Calculated properties

- Hg2SSe [P3m1, #156], (11-20) face, d_slab = 8.5 Å: DFT-PBE CBM depth below vacuum 4.61 eV